Y,V co-doped antipolar orthorhombic Pbca ZrO₂ with 9.38% Y and 9.38% V on the cation sites, zero pressure, one Zr₂₆Y₃V₃O₆₄ SQS; LDA (remark: not checked against measurements); calculated energy gap (counting any defect levels): 1.73 eV
tetragonal (P42/nmc) HfO2 with Al on 9.38% of the cation sites and P on 9.38% of the cation sites, stress-free, one quasi-random Hf26Al3P3O64 cell; HSE06 on r2SCAN+rVV10 geometries (remark: not checked against measurements; the tetragonal cell is distorted, and is tetragonal only on average); calculated energy gap (counting any defect levels): 5.88 eV
Ga-doped layered hexagonal ZnO with charge-compensating cation vacancies (Ga on 4.17%, vacancies on 2.08% of cation sites), layers held flat, zero pressure, one Zn₄₅Ga₂O₄₈ SQS; PBEsol (remark: the same calculation in HSE06 missed its lab check); calculated energy gap (counting any defect levels): 0.83 eV
arsenic-substituted AlN in the layered hexagonal structure held planar, with 8.33% of anion sites occupied by As, variable-cell relaxation to zero stress, Al₄₈N₄₄As₄ supercell; r2SCAN (remark: the same calculation in HSE06 missed its lab check); calculated energy gap (counting any defect levels): 2.24 eV
wurtzite AlN with Li on 2.08% of the cation sites and Ti on 4.17% of the cation sites, stress-free, one quasi-random Al45Ti2LiN48 cell; HSE06 on r2SCAN+rVV10 geometries (remark: this method missed its lab check); calculated energy gap (counting any defect levels): 3.71 eV
tetragonal polymorph of ZrO₂ (P42/nmc) with 12.5% of its cation sites taken by Sc and 6.25% by Mo, zero pressure, one Zr₂₆Sc₄Mo₂O₆₄ SQS; LDA (remark: not checked against measurements); calculated energy gap (counting any defect levels): 2.29 eV
wz-Al₀.₇₅Sc₀.₂₅N with Hf and compensating vacancies on 6.25% and 2.08% of the cation lattice sites, respectively, ε = -3% (biaxial), (0001) film, Al₃₂Sc₁₂Hf₃N₄₈ SQS supercell, collective wurtzite-to-wurtzite inversion via the layered-hexagonal geometry; HSE06 on r2SCAN+rVV10 geometries; calculated energy gap (at the transition state): 2.97 eV
Hf₀.₅Zr₀.₅O₂ (polar orthorhombic, No. 29) doped with Ba and Ta on 6.25% and 12.5% of the cation sites respectively, zero pressure, one Hf₁₃Zr₁₃Ta₄Ba₂O₆₄ SQS; HSE06 on r2SCAN+rVV10 geometries (remark: not checked against measurements); calculated energy gap (counting any defect levels): 4.60 eV
wz-AlN:In,Gd with 12.5% In and 12.5% Gd as percentages of all cation sites, σ = 0, Al₃₆In₆Gd₆N₄₈ SQS (one configuration), homogeneous P reversal, wurtzite → h-BN-like → inverted wurtzite; HSE06 on r2SCAN+rVV10 geometries (remark: 4f levels left out); calculated energy gap (at the transition state): 2.99 eV
Janus monolayer PbGeTe₂ of SnS type with Ge–Te in the top sublayer and Pb–Te in the bottom sublayer, geometry optimization started from a polar phase; HSE06 on r2SCAN+rVV10 geometries (remark: not checked against measurements; another form is lower than the polar one); calculated energy gap: 1.40 eV
ZrO₂ (polar orthorhombic, No. 29) doped with Ba and Mo on 3.12% and 3.12% of the cation sites respectively, zero pressure, one Zr₃₀BaMoO₆₄ SQS; r2SCAN (remark: not checked against measurements); calculated energy gap (counting any defect levels): 2.17 eV
antipolar Pbca phase of Hf₀.₅Zr₀.₅O₂ with La substituted on 12.5% of the cation sites and 3.12% of the O sites vacant for charge compensation, coherent with the (111) plane of the polar phase at 0% biaxial strain, in its own most stable orientation, one SQS supercell (Hf₁₄Zr₁₄La₄O₆₂); HSE06 on r2SCAN+rVV10 geometries (remark: not checked against measurements); calculated energy gap (counting any defect levels): 5.34 eV